{"compound": "GaP", "space_group": "P3m1, trigonal", "system": "Pb_Ga, sublattice concentration 1/18", "method": "PBE+D3(BJ)", "remark": "doubtful", "net spin moment of the cell [μB]": 0.384, "largest spin moment on one atom [μB]": 0.032}
{"compound": "calcite-type ScBO3", "space_group": "R-3c, rhombohedral", "system": "Ge_B, sublattice concentration 1/8", "method": "revTPSS", "net spin moment of the cell [μB]": 1, "largest spin moment on one atom [μB]": 0.340}
{"compound": "wurtzite CdS", "system": "V_Cd^0, 36-site supercell", "method": "DFT (LDA)", "remark": "doubtful: the moment doesn't fit the electron count, so bands are partly filled on this k-mesh", "net spin moment of the cell [μB]": 0.504, "largest spin moment on one atom [μB]": 0.119}
{"compound": "SbNiO3", "space_group": "R3, rhombohedral", "system": "Cl_O (site 2 of 2), sublattice concentration 1/24", "method": "DFT-PBE", "net spin moment of the cell [μB]": 1, "largest spin moment on one atom [μB]": 1.430}
{"compound": "rhombohedral BaTiO3", "system": "N_O, sublattice concentration 1/21", "method": "r2SCAN+rVV10", "net spin moment of the cell [μB]": 1, "largest spin moment on one atom [μB]": 0.616}
{"compound": "MnFe3Ni12", "space_group": "P4/mmm, tetragonal", "method": "DFT-PBEsol", "net spin moment of the cell [μB]": 19.27, "largest spin moment on one atom [μB]": 3.128}
{"compound": "NaFeN", "space_group": "Cmc21, orthorhombic", "system": "V_Na^0, -1% biaxial strain in the (10-10) plane of the ordered structure, 24-atom supercell", "method": "DFT-PBE", "remark": "doubtful", "net spin moment of the cell [μB]": 0.025, "largest spin moment on one atom [μB]": 0.012}
{"compound": "MgZnSe2", "space_group": "P3m1, trigonal", "system": "In_Zn, sublattice concentration 1/9", "method": "DFT-r2SCAN", "remark": "doubtful: the moment doesn't fit the electron count, so bands are partly filled on this k-mesh", "net spin moment of the cell [μB]": 0.500, "largest spin moment on one atom [μB]": 0.107}
{"compound": "KNa2AuO2", "space_group": "Pnnm, orthorhombic", "system": "V_K^0, 24-site supercell", "method": "PW91", "remark": "doubtful", "net spin moment of the cell [μB]": 0.999}
{"compound": "Li5CuCl6", "space_group": "P3m1, trigonal", "system": "Cd_Li (site 2 of 5), sublattice concentration 1/15", "method": "DFT-PBE", "remark": "doubtful", "net spin moment of the cell [μB]": 1}
{"compound": "Zn2SSe", "space_group": "P3m1, trigonal", "system": "In_Zn (next to 1 S and 3 Se), sublattice concentration 1/18", "method": "BLYP", "remark": "doubtful", "net spin moment of the cell [μB]": 0.500, "largest spin moment on one atom [μB]": 0.142}
{"compound": "SnP2O7", "space_group": "P-1", "system": "N substituting for O (site 5 of 7), 1 in 28", "method": "DFT-r2SCAN", "net spin moment of the cell [μB]": 1, "largest spin moment on one atom [μB]": 0.522}
{"compound": "ZrTiO4", "space_group": "I-4m2", "system": "neutral Zr vacancy, 30-atom cell", "method": "DFT-PBE", "net spin moment of the cell [μB]": 4}
{"compound": "In4TeSe2S", "space_group": "P3m1, trigonal", "system": "P_S, sublattice concentration 1/4", "method": "PBE+D3", "remark": "doubtful", "net spin moment of the cell [μB]": 0.419, "largest spin moment on one atom [μB]": 0.047}
{"compound": "spinel CoCr2O4", "space_group": "Fd-3m, cubic", "system": "V_Co^0, 28-site supercell", "method": "DFT-PBEsol", "net spin moment of the cell [μB]": 31, "largest spin moment on one atom [μB]": 2.694}
{"compound": "ZnPS3", "space_group": "C2/m, monoclinic", "system": "S_P^0, 30-site supercell", "method": "PBE+D3(BJ)", "remark": "doubtful: the moment doesn't fit the electron count, so bands are partly filled on this k-mesh", "net spin moment of the cell [μB]": 0.778, "largest spin moment on one atom [μB]": 0.114}
{"compound": "CsRbNaScF6", "space_group": "F-43m, cubic", "system": "Sr_Cs, sublattice concentration 1/4", "method": "DFT-PBEsol", "remark": "doubtful: the k-mesh, or the interpolation on it, may be too coarse", "net spin moment of the cell [μB]": 0.926, "largest spin moment on one atom [μB]": 0.176}
{"compound": "In3GaSe3S", "space_group": "P3m1", "system": "C substituting for Ga, 1 in 4", "method": "DFT-HSE06", "remark": "doubtful", "net spin moment of the cell [μB]": 0.500, "largest spin moment on one atom [μB]": 0.039}
{"compound": "zinc-blende GaAs", "system": "Ga_As^0, 54-site supercell", "method": "DFT (LDA)", "remark": "doubtful", "net spin moment of the cell [μB]": 0.004}
{"compound": "Si2N2O", "space_group": "Cmc21", "system": "B substituting for Si, 1 in 12", "method": "MS2", "net spin moment of the cell [μB]": 1, "largest spin moment on one atom [μB]": 0.317}
{"compound": "MgGeN2", "space_group": "R3m, rhombohedral", "system": "C_N (next to 3 Ge and 1 Mg), sublattice concentration 1/14", "method": "DFT-PBE", "net spin moment of the cell [μB]": 1, "largest spin moment on one atom [μB]": 0.111}
{"compound": "Na3Cl2I", "space_group": "P-3m1", "system": "Se substituting for I, 1 in 4", "method": "RPBE+D3", "remark": "doubtful", "net spin moment of the cell [μB]": 1}
{"compound": "ZnFe2HfO6", "space_group": "R3, rhombohedral", "system": "V_Zn^0, 40-site supercell", "method": "DFT-PBE", "net spin moment of the cell [μB]": 2, "largest spin moment on one atom [μB]": 3.534}
{"compound": "SrTiO3", "space_group": "R3m, rhombohedral", "system": "Fe_Ti, sublattice concentration 1/7", "method": "r2SCAN+rVV10", "remark": "doubtful", "net spin moment of the cell [μB]": 4, "largest spin moment on one atom [μB]": 3.244}